Simulation summary

formula; symmetry; theory; volume-normalized absorption cross section of a small nanosphere in water (400–700 nm) [μm²/μm³]; volume-normalized absorption cross section of a small nanosphere in water (700–1350 nm) [μm²/μm³]
MnN; F-43m; DFT-r2SCAN; 22; 6.9
ZrFe4Al; F-43m; DFT-r2SCAN; 14; 4.5
Fe2Ni9Ga; P4/mmm; DFT-r2SCAN; 13; 3.4
MgGaN; P4/nmm; DFT-r2SCAN; 39; 1.0
MgRuGa; Amm2; DFT-r2SCAN; 18; 6.4
Sc2MgMo; Pmmm; DFT-r2SCAN; 17; 7.0
BaPt2Al5; Immm; DFT-r2SCAN; 20; 5.1
LaAcNi2Sb2; P-3m1; DFT-r2SCAN; 16; 5.8
Ca2Cu4SnSb3; P-4m2; DFT-r2SCAN; 12; 8.1
Sc4GaAlO; Cmcm; DFT-r2SCAN; 20; 5.3
SrRhZn4; Pmma; DFT-r2SCAN; 24; 4.8
Fe4Co3; I4/mmm; DFT-r2SCAN; 14; 6.1
Hf2S; P63/mmc; DFT-r2SCAN; 15; 3.9
La2Pd3AuAs4; P-4m2; DFT-r2SCAN; 16; 7.7
Zr2Ni14Si3; R-3m; DFT-r2SCAN; 16; 3.6
Ta5Ru6Rh; Immm; DFT-r2SCAN; 6.4; 3.2
CrNiRuRh; Pmmm; DFT-r2SCAN; 7.1; 2.8
Ni2Ge3; Pnma; DFT-r2SCAN; 11; 3.9
TiPd5Au4; C2/m; DFT-r2SCAN; 14; 2.9
Pd5Si; C2/m; DFT-r2SCAN; 20; 4.8
BaAu4; C2/m; DFT-r2SCAN; 24; 8.1
SrPt2Al; Pnma; DFT-r2SCAN; 17; 5.0
TiTa2Mn3; P4/mmm; DFT-r2SCAN; 6.9; 4.3
KAgZrTeSe2; P21/m; r2SCAN+rVV10; 9.2; 1.1
Pd8AgBi2; Immm; DFT-r2SCAN; 19; 4.1
Pt6Zn5Al; Immm; DFT-r2SCAN; 20; 5.8
Ca5YTe6; C2/m; r2SCAN+rVV10; 1.5; 3.3
CuInTiSe3; P21/m; DFT-r2SCAN; 13; 2.9
LaY3; P63/mmc; DFT-r2SCAN; 18; 5.8
Mn3C2; R-3c; DFT-r2SCAN; 13; 4.3
MnRhPt2; P4/mmm; DFT-r2SCAN; 12; 3.3
Ag2CdGeTe2Se2; Fmm2; r2SCAN+rVV10; 7.4; 2.9